Simulation summary

- AcB3O6 [C2/c]: DFT-r2SCAN hole self-trapping energy 0.58 eV, self-trapped hole level depth 1.86 eV
- K2LiCuF4 [P4/mmm]: DFT-r2SCAN hole self-trapping energy 0.77 eV, self-trapped hole level depth 3.23 eV
- Cs3BrCl2 [P4/mmm]: r2SCAN+rVV10 hole self-trapping energy 0.84 eV, self-trapped hole level depth 2.37 eV
- scheelite-type CaMoO4 [I41/a]: DFT-r2SCAN hole self-trapping energy 0.41 eV, self-trapped hole level depth 1.36 eV
- BaBr2O3 [No. 62]: DFT-r2SCAN hole self-trapping energy 1.22 eV, self-trapped hole level depth 2.75 eV
- O6Rb2SnTe [No. 146]: DFT-r2SCAN hole self-trapping energy 1.05 eV, self-trapped hole level depth 2.69 eV
- AlO6Sc3 [No. 148]: DFT-r2SCAN hole self-trapping energy 0.47 eV, self-trapped hole level depth 1.54 eV
- PbSb2O6-type strontium metaantimonate [No. 162]: r2SCAN+rVV10 hole self-trapping energy 0.77 eV, self-trapped hole level depth 2.03 eV
- Li2ZnCl4 [Cmmm]: DFT-r2SCAN hole self-trapping energy 0.82 eV, self-trapped hole level depth 2.36 eV
- NaLiSc2O4 [R-3m]: DFT-r2SCAN hole self-trapping energy 0.48 eV, self-trapped hole level depth 1.50 eV
- lithium calcium orthosilicate (Li2CaSiO4) [No. 121]: DFT-r2SCAN hole self-trapping energy 0.71 eV, self-trapped hole level depth 2.18 eV
- strontium monoaluminate (SrAl2O4) [No. 62]: DFT-r2SCAN hole self-trapping energy 0.71 eV, self-trapped hole level depth 2.01 eV
- Ca3Li4O5 [No. 166]: DFT-r2SCAN hole self-trapping energy 0.43 eV, self-trapped hole level depth 1.47 eV
- Cl4MgRb2 [No. 139]: r2SCAN+rVV10 hole self-trapping energy 0.92 eV, self-trapped hole level depth 2.60 eV
- rubidium aluminium molybdate (RbAlMo2O8) [No. 164]: DFT-r2SCAN hole self-trapping energy 0.37 eV, self-trapped hole level depth 1.27 eV
- CdCl10Zn4 [No. 166]: r2SCAN+rVV10 hole self-trapping energy 0.46 eV, self-trapped hole level depth 1.91 eV, hole polaron hopping barrier 0.07 eV
- F8HgMgRb4 [No. 65]: r2SCAN+rVV10 hole self-trapping energy 1.42 eV, self-trapped hole level depth 3.14 eV
- F4ScTl [No. 15]: r2SCAN+rVV10 hole self-trapping energy 0.92 eV, self-trapped hole level depth 2.43 eV, hole polaron hopping barrier 0.18 eV
- KSiBO4 [P31c]: DFT-r2SCAN hole self-trapping energy 0.54 eV, self-trapped hole level depth 1.77 eV
- MoNa4O5 [No. 2]: DFT-r2SCAN hole self-trapping energy 1.04 eV, self-trapped hole level depth 2.45 eV
- Cl6Cs2Th [No. 225]: r2SCAN+rVV10 hole self-trapping energy 0.92 eV, self-trapped hole level depth 2.98 eV
- wolframite-type ScTaO4 [P2/c]: DFT-r2SCAN hole self-trapping energy 0.60 eV, self-trapped hole level depth 1.74 eV
- orthorhombic bismuth metasilicate [No. 36]: DFT-r2SCAN hole self-trapping energy 0.32 eV, self-trapped hole level depth 1.11 eV
- Al2Mo3O12 [R-3]: DFT-r2SCAN hole self-trapping energy 0.54 eV, self-trapped hole level depth 1.48 eV